Computed values

When Pd at the Σ7 symmetric tilt grain boundary with [0001] tilt axis and (21-30) boundary plane in hcp Ru (0.61 nm² per solute atom) is calculated with DFT-PBEsol (remark: the same calculation in r2SCAN missed its lab check), the solute binding energy at the most stable site relative to a substitutional site in bulk Ru, negative if bound is -0.76 eV.